DFT results

[r2SCAN] SrRuRhSi₂ in I4̄m2, tetragonal: 300 K lattice-scattering resistivity in the basal plane = 27.31 uOhm cm, 300 K lattice-scattering resistivity along c = 16.03 uOhm cm, electron-phonon coupling constant λ = 0.309, electron mean free path λ (300 K) = 8.018 nm
[PET-OMat-S (machine-learned potential)] Cd₆S₂Se₃Te in P3m1, trigonal: heat of formation = -0.6 eV per atom
[MACE-MPA-0+D3(BJ) (machine-learned potential)] Sr₃LaY₃O₉ in R3, rhombohedral: elastic modulus C44 = 21.86 GPa, Poisson's ratio (Voigt–Reuss–Hill average) = 0.347, polycrystalline P-wave velocity = 5.579 km s⁻¹, S-wave velocity of the polycrystalline material = 2.697 km s⁻¹, Debye temperature ΘD from the average sound velocity = 352.3 K
[r2SCAN] Cu₂TiTe₃ in Imm2, orthorhombic: calculated band gap = 0.3 eV
[r2SCAN] La₃Cd in Pm3̄m, cubic: unscreened plasma energy averaged over polarisation directions = 4.215 eV, bulk resistivity × MFP, directional mean = 13.01 10⁻¹⁶ Ω m²
[PBEsol] antifluorite Li₂O, +3% uniaxial strain parallel to [111]: orientationally averaged effective hole mass (harmonic average) = 1.374 m₀, total energy per atom referenced to zero strain = 2.679 meV/atom, uniaxial stress σ (positive in tension) = 3.885 GPa
[HSE06] CdTiN₂ in R3̄m, rhombohedral, at the lattice parameters of CdHfN₂: calculated min. direct gap = 2.044 eV
[HSE06] Pt₂B in P6₃/mmc, hexagonal: DOS within ~0.2 eV of EF = 0.480 states/eV per atom